DFT results

Crystal, Case, Method, Remark, Result
amorphous In2O3, "In atom (bonded to 6 O; 3.75 Å from the defect) at interstitial H (charge -1; as H on metal; nearest metals In at 1.9 Å, In at 2.7 Å, In at 2.9 Å, In at 3.1 Å and In at 3.2 Å)", r2SCAN, "such values missed their lab check, which had only other elements; a learned potential made the glass; usually not the lowest form at this charge", ¹¹⁵In quadrupolar coupling constant C_Q 127 MHz; electric field gradient asymmetry parameter 0.64
amorphous In-Ga oxide (In:Ga = 1:2), "In atom (bonded to 6 O; 3.66 Å from the defect) at interstitial H (charge -1; as H on metal; nearest metals Ga at 1.7 Å, In at 2.1 Å, Ga at 2.5 Å, Ga at 3.1 Å and Ga at 3.4 Å)", r2SCAN, "such values missed their lab check, which had only other elements; a learned potential made the glass; usually not the lowest form at this charge", ¹¹⁵In quadrupolar coupling constant C_Q -167 MHz; electric field gradient asymmetry parameter 0.41
amorphous In-Zn-O with In:Zn = 5:1, "In atom (bonded to 5 O; 3.45 Å from the defect) at interstitial H (charge +1; as a hydroxyl; nearest metals In at 2.6 Å, In at 2.6 Å, In at 2.6 Å, In at 2.8 Å and In at 3.4 Å)", r2SCAN, "such values missed their lab check, which had only other elements; a learned potential made the glass", ¹¹⁵In quadrupolar coupling constant C_Q 178 MHz; electric field gradient asymmetry parameter 0.63
non-crystalline In–Ga–Zn oxide with [In]:[Ga]:[Zn] = 2:1:3, "In atom (neighbours O at 2.01, 2.09, 2.09 and 2.11 Å; nearest metal In at 3.11 Å; 2.25 Å from the defect) at an O vacancy (charge +2; the missing O was bonded to 2 In and 2 Zn; nearest metals Zn at 2.1 Å, In at 2.3 Å, In at 2.3 Å, Zn at 2.4 Å and Zn at 3.5 Å)", r2SCAN, "such values missed their lab check, which had only other elements; a learned potential made the glass", ¹¹⁵In quadrupolar coupling constant C_Q 343 MHz; electric field gradient asymmetry parameter 0.76
non-crystalline In–Ga–Zn oxide with [In]:[Ga]:[Zn] = 3:1:1, "In atom (bonded to 6 O; 3.04 Å from the defect) at interstitial H (charge -1; as a hydroxyl; nearest metals In at 2.6 Å, Zn at 2.8 Å, In at 2.8 Å, In at 2.9 Å and In at 3.0 Å)", LAK on r2SCAN geometries, "such values missed their lab check, which had only other elements; a learned potential made the glass; it may ionize in a larger cell; metals trap two of the electrons, and in HSE06 such forms are almost never as stable as charge +1; includes a lasting rearrangement of the glass; the sign means little, as η is near 1", ¹¹⁵In quadrupolar coupling constant C_Q -129 MHz
amorphous In-Zn-O with In:Zn = 2:1, "In atom (bonded to 5 O; to 6 O without the defect; 3.03 Å from the defect) at an O vacancy holding two H (charge 0; as two H on metals; the missing O was bonded to 4 In; nearest metals In at 1.7 Å, In at 2.4 Å, In at 2.4 Å, In at 2.8 Å and Zn at 3.7 Å)", r2SCAN, "such values missed their lab check, which had only other elements; a learned potential made the glass; includes a lasting rearrangement of the glass; the sign means little, as η is near 1", ¹¹⁵In quadrupolar coupling constant C_Q -181 MHz; electric field gradient asymmetry parameter 0.94
amorphous In-Ga-O with In:Ga = 2:1, "In atom (bonded to 5 O; to 7 O without the defect; 2.70 Å from the defect) at an O vacancy (charge +2; the missing O was bonded to 1 In and 2 Ga; nearest metals Ga at 2.6 Å, In at 2.7 Å, In at 2.9 Å, Ga at 2.9 Å and Ga at 3.5 Å)", r2SCAN, "such values missed their lab check, which had only other elements; a learned potential made the glass; includes a lasting rearrangement of the glass", ¹¹⁵In quadrupolar coupling constant C_Q 253 MHz; electric field gradient asymmetry parameter 0.58
amorphous In-Zn oxide (In:Zn = 1:1), "In atom (bonded to 6 O; 3.92 Å from the defect) at interstitial H (charge -1; as H on metal; nearest metals In at 1.9 Å, In at 2.0 Å, In at 2.6 Å, In at 3.2 Å and In at 3.5 Å)", LAK on r2SCAN geometries, "such values missed their lab check, which had only other elements; a learned potential made the glass; usually not the lowest form at this charge; the sign means little, as η is near 1", ¹¹⁵In quadrupolar coupling constant C_Q -80 MHz